{"formula": "(0001) face of ruthenium with 25% of its hcp hollows filled by oxygen in a 2×2 superstructure", "case": "surface Ru atom (bonded to O and 9 Ru, and to Br of the adsorbate; 1.1 Å below the adsorbate-free surface's top heavy atom; one of 5 alike) beside reacted Br2 (split into 2 × Br (on Ru)), coverage 0.99 per nm²", "xc": "r2SCAN ΔSCF on r2SCAN+rVV10 geometries", "remark": "other products may be lower", "Ru 3d5/2 core-electron binding energy (CEBE) from E_F on a scale anchored to one measured line [eV]": 280.21, "Ru 3d5/2 relative binding energy (substrate line set to zero) [eV]": 0.21, "Ru 3d5/2 BE shift from the substrate line (initial-state part only) [eV]": 0.26, "final-state contribution to the Ru 3d5/2 core-level shift relative to the substrate peak [eV]": -0.05}
{"formula": "clean RuAl(110)", "case": "surface Ru atom (bonded to 6 Al and 4 Ru, and to Cl and Al of the adsorbate; 0.1 Å above the adsorbate-free surface's top heavy atom) beside intact adsorbed AlMe2Cl, coverage 1.00 per nm²", "xc": "PBEsol ΔSCF on r2SCAN+rVV10 geometries", "remark": "its lab check passed, but had no case like this; its calibration, in a metal, may not carry over; at best metastable, as a reacted form is lower", "Ru 3d5/2 core-electron binding energy (CEBE) from E_F on a scale anchored to one measured line [eV]": 278.80}